Computed values

1. WNi2Al (space group P6_3/mmc): PBEsol single-crystal elastic constant C33 448.6 GPa, single-crystal elastic constant C44 94.74 GPa, νH 0.302, aggregate compressional wave velocity VP 5.850 km/s, vt (polycrystal) 3.115 km/s, Debye temperature from elastic wave velocities 444.1 K